First-principles data

| formula | space group | functional | excess enthalpy over a mechanical mixture of P4mm Cs$_{2}$Ca$_{2}$AsSb and P4mm Rb$_{2}$Ca$_{2}$AsSb [meV per atom] |
|---|---|---|---|
| tetragonal CsRbCa$_{2}$AsSb | P4mm | vdW-DF2 | 3.947 |